Simulation summary

1. freestanding (001)-oriented antipolar Pbca ZrO2 thin film with a thickness of 6 cation layers, Miller indices referred to a 10.1 × 5.3 × 5.1 Å cell, under -3% biaxial strain, clean surfaces: one-shot HSE06 on r2SCAN+rVV10 orbitals and geometries (remark: not checked against measurements; the k-mesh can miss a band edge) IP (average of both sides) 7.57 eV, electron affinity averaged over both surfaces 2.63 eV, calculated band gap (counting any surface states) 4.94 eV
2. a free-standing (111) film of 5 cation layers cut from monoclinic (P21/c) HfO2, at -1.5% biaxial strain, bare: r2SCAN+rVV10 (remark: not checked against measurements; the k-mesh can miss a band edge) IP (average of both sides) 7.29 eV, electron affinity averaged over both surfaces 2.71 eV, calculated band gap (counting any surface states) 4.58 eV
3. a free-standing (010) film of 4 cation layers cut from polar orthorhombic (Pca21) Hf0.5Zr0.5O2, polar axis c, Hf and Zr in alternate planes, in-plane lattice relaxed, with areas as cut, bare: r2SCAN+rVV10 (remark: not checked against measurements; the k-mesh can miss a band edge) IP (average of both sides) 7.49 eV, electron affinity averaged over both surfaces 3.38 eV, calculated band gap (counting any surface states) 4.12 eV